We ran DFT (r2SCAN) on the 197Au Mössbauer spectrum of Zn2AuSr2 in Amm2, No. 38 and found that its quadrupole splitting (Au) is 2.96 mm/s, its field gradient Vzz (Au) is 26.5 ×10²¹ V/m² and its field gradient's asymmetry (Au) is 0.57.
We ran r²SCAN+rVV10 on the 197Au Mössbauer spectrum of AuSn4Te5 in I4/mmm and found that its quadrupole splitting (Au) is -0.44 mm/s, its field gradient Vzz (Au) is -4.12 ×10²¹ V/m² and its field gradient's asymmetry (Au) is 0.00.